Within r2SCAN+rVV10, Sb₄₀Se₃₈S₂₂ glass (remark: a learned potential made the glass; this method failed its lab check; its conductivities tend to be low) is found to have a Allen-Feldman thermal conductivity at 300 K of 0.181 W/(m K) and a thermal diffusivity at 300 K of 0.137 mm²/s.